Simulation summary

Q: What does PBEsol on HSE06 geometries give for the model's 40 As atoms bonded to four In in the InAs in a stack of Al2O3 on In-terminated InAs(001) (remark: atoms' shifts narrowly missed their lab check; one small model of the interface)?
A: The average As 3d binding-energy shift in the initial-state approximation, referenced to the mean of the arsenic atoms inside the InAs is -0.03 eV, the minimum initial-state ΔBE(As 3d) vs. mean line in the InAs interior is -0.42 eV and the max. initial-state As 3d CLS (vs. InAs-interior average) is 0.19 eV.

Task: estimate the PBEsol on HSE06 geometries result for the model's 40 As atoms bonded to four Ga in the GaAs in a stack of coherent epitaxial film of AlAs on the (001) surface of GaAs (remark: atoms' shifts narrowly missed their lab check; one small model of the interface).
Answer: average As 3d binding-energy shift in the initial-state approximation, referenced to the mean of the arsenic atoms inside the GaAs 0.00 eV, minimum initial-state ΔBE(As 3d) vs. mean line in the GaAs interior -0.01 eV and max. initial-state As 3d CLS (vs. GaAs-interior average) 0.01 eV